First-principles data

- CuVO2 in C2/m: r2SCAN+U shear modulus 48 GPa, Young's modulus 131 GPa
- Mo2NF3 in Amm2, No. 38: r2SCAN+U shear modulus 33 GPa, Young's modulus 92 GPa